DFT results

Mg3Y4Al in P4/mmm / rSCAN / formation enthalpy: -0.23 eV atom⁻¹